DFT results

formula  system  functional  remark  infrared band strength per cell for out-of-plane polarisation [km/mol]
Si(100)-(2×1) with 0.5 ML NH₂ and 0.5 ML H (one of each on every dimer, NH₂ all on one side of the row)  band of the symmetric N-H stretch of NH2 bonded to Si (the lower in wavenumber of 2 such; one mode per cell) at the reacting site after the step N-H* + MoO2Cl2 → N-MoO2Cl* + HCl, lateral cell size 1.2 nm²  r²SCAN+rVV10  not checked against measurements; this method's intensities are noisy on Si and Ge, and weak ones by twofold or more; the product may have lower forms  2.8
Q³ α-cristobalite SiO₂(101) surface (4.9 SiOH nm⁻²)  band of the rock of CH3 bonded to N (the 3rd highest in wavenumber of 3 such; 2 modes per cell) at the reacting site after the step O-H* + Mo(NtBu)2(NMe2)2 → O-Mo(NtBu)2(NMe2)* + HNMe2, lateral cell size 1.6 nm²  PBEsol  not checked against measurements; the product may have lower forms  0.9